crystal & space group & system & theory & softest optical mode frequency at q = 0 (negative if unstable) [1/cm] \\
\hline
trigonal Bi$_3$Te$_2$Se & P3m1 & - & GFN1-xTB (tight binding) & 13.08 \\
rhombohedral Hf$_2$ZnCdO$_6$ & R3 & - & MACE-MPA-0 (machine-learned potential) & 98.65 \\
ZB InP & - & -1% biaxial strain parallel to (001) & PET-OMAD-S+D3(BJ) (machine-learned potential) & 310.1 \\
3R-WS$_2$ & R3m & pressure: 1 GPa & PBE+D3(BJ) & 298.7 \\